Ti2Si3C5 in P3m1 (+1% uniaxial strain along [0001], other dimensions held) was studied in DFT-r2SCAN, where its average high-frequency dielectric constant equals 10.39 and its direction-averaged n(0) equals 3.223.